Simulation summary

La4Rh7Sb6 (Im-3m, No. 229)
functional: DFT-r2SCAN
spectral reflectance R(λ) at 450 nm: 43 %
spectral reflectance R(λ) at 550 nm: 43 %
spectral reflectance R(λ) at 633 nm: 49 %
spectral reflectance R(λ) at 650 nm: 50 %